Computed values

WS2, 2D slab, +1% equibiaxial in-plane strain
functional: DFT-PBEsol
electron affinity: 3.82 eV

BiSbS3, 2D slab
functional: DFT-PBE
electron affinity: 5.30 eV

InGaSe3, sheet, +2% uniaxial strain in its plane, at right angles to a shortest lattice vector, other dimensions held
functional: DFT-PBEsol
remark: doubtful
electron affinity: 5.80 eV

SnSe, 2D slab
functional: DFT (LDA)
electron affinity: 3.78 eV

WSe2, 2D slab, lattice parameters set to WS2 values
functional: DFT-PBE
electron affinity: 3.49 eV

MgPbO2, 2D slab, +1% equibiaxial in-plane strain
functional: DFT-PBEsol
remark: doubtful
electron affinity: 2.37 eV

BiSbSTe2, 2D slab, +3% equibiaxial in-plane strain
functional: DFT-PBE
remark: doubtful
electron affinity: 4.77 eV

MoSeTe, 2D slab, εyy = +2.4%, other strain components zero, y in-plane and ⊥ shortest lattice vector
functional: DFT-PBE
electron affinity: 4.00 eV

MgO, 2D slab
functional: hybrid DFT (HSE06)
electron affinity: 1.71 eV

AlIn4GaTe3Se3, sheet
functional: DFT-PBEsol
remark: doubtful
electron affinity: 3.87 eV

HfS2, 2D slab
functional: hybrid DFT (HSE06)
electron affinity: 5.13 eV

GeSb2S4, 2D slab
functional: DFT (LDA)
remark: doubtful
electron affinity: 5.96 eV

HfSSe, 2D slab, +2% equibiaxial in-plane strain
functional: DFT (r2SCAN)
remark: doubtful
electron affinity: 4.91 eV

SnSb2Te4, 2D slab, -1% equibiaxial in-plane strain
functional: PBE+SOC
electron affinity: 4.21 eV

PbO, 2D slab, +2% uniaxial strain along the shortest lattice vector, other dimensions fixed
functional: DFT-PBEsol
electron affinity: 2.13 eV

As2S3, 2D slab
functional: PBE+D3
electron affinity: 3.71 eV

SnI2, 2D slab
functional: PBE+D2
electron affinity: 3.75 eV

WMoSe4, 2D slab
functional: HSEsol
electron affinity: 3.72 eV

GeSe, 2D slab, -1.5% equibiaxial in-plane strain
functional: AM05
electron affinity: 3.38 eV

ZnO, sheet
functional: hybrid DFT (HSE06)
electron affinity: 3.01 eV

SnS2, sheet, +0.75% biaxial strain in its plane
functional: PBE0@PBE
electron affinity: 4.52 eV

InGaO2, 2D slab
functional: DFT-PBE
remark: doubtful
electron affinity: 5.56 eV

PtSe2, sheet, on the lattice of PtS2
functional: HSE06@PBE
electron affinity: 4.12 eV

MoO3, 2D slab, +1% equibiaxial in-plane strain
functional: TPSS
electron affinity: 6.71 eV

Hf3S4Se2, 2D slab
functional: DFT-PBE
electron affinity: 5.03 eV

InTe, 2D slab
functional: DFT-PBE
electron affinity: 3.90 eV

P, 2D slab
functional: MS2
electron affinity: 4.00 eV

SnBiSbTe4, 2D slab, -1.5% equibiaxial in-plane strain
functional: PBE0@PBE
electron affinity: 3.80 eV

MoWS4, sheet, +3% uniaxial strain in its plane, at right angles to a shortest lattice vector
functional: HSEsol
electron affinity: 4.24 eV

ZrSSe, sheet
functional: RPBE
electron affinity: 5.08 eV

GeBiSbTe4, 2D slab, εyy = +2%, other strain components zero, y in-plane and ⊥ shortest lattice vector
functional: DFT (LDA)
remark: doubtful
electron affinity: 5.39 eV

GeBiSbS4, 2D slab
functional: MS2
remark: doubtful
electron affinity: 5.15 eV